Calculated properties

ordered AlP0.25As0.75 (Pmm2, No. 25), neutral v_P, 32-atom supercell
functional: GGA-PBEsol
remark: doubtful: the moment doesn't fit the electron count, so bands are partly filled on this k-mesh
net spin magnetic moment per cell: 0.780 μB
largest single-site spin moment (m_max): 0.059 μB

fluorite CaF2, S_F, sublattice concentration 1/16
functional: vdW-DF-cx
net spin magnetic moment per cell: 1 μB
largest single-site spin moment (m_max): 0.464 μB

ordered Sc0.25Al0.75N (P3m1, No. 156), Si_Al (site 1 of 3), sublattice concentration 1/12
functional: LDA
remark: doubtful
net spin magnetic moment per cell: 0.000 μB
largest single-site spin moment (m_max): 0.000 μB

HfNCl (R-3m), O substituting for Cl, under +1.6% of biaxial strain in the (0001) plane (on the ordered crystal's own axes), 25% O
functional: vdW-DF-cx
net spin magnetic moment per cell: 1 μB
largest single-site spin moment (m_max): 0.314 μB